First-principles data

[DFT-HSE06] amorphous indium zinc oxide (2:1 In:Zn) with one O replaced by Cl, at an O site originally bonded to Zn at 1.96 Å, Zn at 2.04 Å, In at 2.13 Å, In at 2.20 Å (remark: a learned potential made the glass; not checked against measurements; one site in one model): reaction energy of filling the O vacancy (negative if favourable) (from ½Cl2, charge +2 when empty and +1 when filled, Fermi level at the conduction band minimum) = -1.34 eV
[DFT-PBEsol] polar orthorhombic (Pca21) Hf₀.₇₅Zr₀.₂₅O₂ with Ge on 3.12% of the cation sites, stress-free, one quasi-random Hf23Zr8GeO64 cell, uniform polarization reversal with the polar and spacer layers swapping roles (remark: not checked against measurements): energy of the reversed state relative to the start, with the dopants left in place = -1.1 meV per formula unit, spontaneous polarization (half the charge switched along c) = 50.6 μC/cm²
[r2SCAN + one-dimensional multiphonon theory with HSE06 coupling] rock salt magnesium oxide, V_O defect, net spin 1 μB at charge +1 and 0 μB at charge 0 (remark: other routes probably dominate; such values missed their lab check badly, and real capture can be far faster): direct multiphonon capture cross-section at 300 K (electron capture at charge +1) = 1.7e-16 cm², direct multiphonon capture cross-section at 300 K (hole capture at charge 0) = 1.3e-24 cm²
[DFT-PBEsol] single Au atom adsorbed on Nb(100) (remark: the same calculation in r2SCAN+rVV10 missed its lab check on metal adatoms): adsorption energy from the free atom (negative if bound) = -4.630 eV
[ωB97M-V/SMD//B3LYP-D4] the aqueous oxidation of the Si-Si bond of SiH(SiH3)2-SiH3 (a cluster model of silicon) by H2O2, 1 further explicit water, etchant at 1 mol/L, multistep oxidation (remark: this method missed its lab check): gas-phase electronic part of the Gibbs energy barrier at 25 °C = 116.5 kJ/mol, continuum solvation part of the Gibbs energy barrier at 25 °C = -34.0 kJ/mol, zero-point part of the Gibbs energy barrier at 25 °C = 5.9 kJ/mol, thermal enthalpy part of the Gibbs energy barrier at 25 °C = -2.6 kJ/mol, entropic (-TΔS) part of the Gibbs energy barrier at 25 °C = 53.2 kJ/mol
[DFT-r2SCAN] Hf impurity at the (10-12) symmetric tilt boundary with [1-210] tilt axis in hexagonal close-packed Ru, most stable site, one solute atom per 0.69 nm²: shortest Hf-Ru distance from the solute = 2.63 Å, Bader charge of the Hf solute = 1.66 e, Voronoi volume of the Hf solute = 15.7 Å³
[DFT (LDA)] anatase TiO2 with 3 P for Ti and 1 Li for Ti in 16 formula units, lowest arrangement found, stress-free, space group P1, the ideal anatase cell's axes a ≤ b (remark: the same calculation in PBEsol on the r2SCAN+rVV10 structure missed its lab check): optical permittivity along a = 5.39, optical permittivity along b = 5.25, optical permittivity along c = 4.99
[RPBE] Fe ad-cluster of 6 atoms on Ir(111), lowest form found, unreacted with the surface (remark: the same calculation in r2SCAN+rVV10 missed its lab check; its magnetic state differs between methods): binding energy per atom against isolated adatoms (positive if bound) = 0.17 eV, energy to detach one atom as an isolated adatom = 0.31 eV, energy per atom relative to the bulk metal = 0.31 eV, binding energy per atom against free atoms (positive if bound) = 3.96 eV, energy to split into adsorbed clusters of 4 and 2 atoms = 0.59 eV, energy to split into adsorbed clusters of 3 and 3 atoms = 0.66 eV
[HSE06 ΔSCF on r2SCAN geometries] non-crystalline In-Ga oxide of metal composition In:Ga = 2:1, O atom (neighbours Ga at 2.00 Å (which has 4 O), Ga at 2.01 Å (6 O), In at 2.18 Å (5 O), In at 2.22 Å (5 O); 2.34 Å from the defect) at interstitial H (charge -1; as H on metal; nearest metals Ga at 1.8 Å, In at 1.9 Å, Ga at 2.5 Å, Ga at 2.9 Å and Ga at 3.1 Å) (remark: not checked against measurements; a learned potential made the glass; usually not the lowest form at this charge; without the cell's charged background, about 0.2 eV higher per unit of positive charge): core-level O 1s binding-energy shift (relative to its element's mean in the defect-free film) = -0.24 eV
[harmonic transition-state theory on rev-vdW-DF2] elementary step CH₂* → CH* + H* on the Si-terminated (10-12) surface of TaSi₂ at a preadsorbed Si coverage of 15.7 nm⁻², 1.53 nm² cell (remark: this method missed its lab check on clean surfaces' barriers; the surface itself rearranges; the layer rearranges into a higher form than its reference, and a lower one may exist; an adsorbed state may be short-lived; the layer has a lower arrangement that the search missed; the barrier may be too high, as the path starts above the reactants' lowest state; the layer is metastable; only an estimate, as no saddle converged): log10 of the backward rate constant in s⁻¹ (300 °C, per site at unit coverages) = 0.7
[DD-PBE0 on HSE06 geometries] cubic yttrium oxide, Cu_Y defect, charge 0, spin 1, on the Y site with 6 O at a mean 2.28 Å, about S6 symmetry, nucleus: Y with 6 O at 2.24 to 2.33 Å, 3.97 Å from the atom with the most spin, mean of 6 alike (remark: hardly checked against measurements for such a metal; the isotropic part lacks core polarization): isotropic ⁸⁹Y hyperfine coupling a = -1.12 MHz, axial ⁸⁹Y hyperfine coupling b (A∥ = a + 2b) = -0.38 MHz
[dielectric-dependent r2SCAN hybrid on r2SCAN geometries] germanium (space group Fd-3m, no. 227), fluorine interstitial at the 90° Shockley partial, Burgers vector 1/6⟨112⟩, line along ⟨110⟩, glide plane (111), core structure: glide set, with the single-period reconstruction, one defect per 16.1 Å of line (remark: the same calculation in r2SCAN missed its lab check in Si; the clean core has a lower form, which was corrected for; an electronic state is unsure): binding energy to the dislocation (positive if they attract, charge -1) = 0.66 eV
[DFT-HSE06] 2H-aluminum nitride, Tc_Al defect, net spin 1 μB at charge +1 and 0 μB at charge 0 (remark: such barriers missed their lab check, and real ones can be far lower): classical capture barrier from the configuration-coordinate curves (electron capture at charge +1) = 2.05 eV, Marcus capture barrier (electron capture at charge +1) = 1.56 eV, Marcus capture barrier (hole capture at charge 0) = 1.70 eV
[BEEF-vdW on rescaled rev-vdW-DF2 geometries] B diffusing outward at the W(110) surface, 1.8 B atoms/nm², from its most stable site up to 2.15 Å deep to that on the surface (remark: not checked against measurements; a lower route may have been missed): overall barrier (without zero-point energy) = 1.45 eV
[PBE0-D3(BJ)/SMD//B3LYP-D4] the aqueous cleavage of the Si-O bond of Si(OSiH3)(OH)2-OH (a cluster model of SiO2) by water (helped by H3PO4), 3 further explicit waters, etchant at 1 mol/L, associative path (remark: this method missed its lab check; in ωB97M-V/SMD it lies below a neighboring minimum, so is no barrier from that side): Gibbs energy of the first transition state relative to the separated reactants (Si-O forms and H transfer, 25 °C) = 64.5 kJ/mol, Gibbs energy of the second transition state relative to the separated reactants (Si-O breaks and 2 H transfers, 25 °C) = 73.9 kJ/mol
[CCSD(T)//ωB97X-D3(BJ)] electron-induced cleavage of a free TaF₅(AsH₃) molecule into neutral TaF₅, the AsH₃⁺ fragment ion and 2 outgoing electrons (remark: not checked against measurements): thermochemical threshold energy at 0 K = 10.14 eV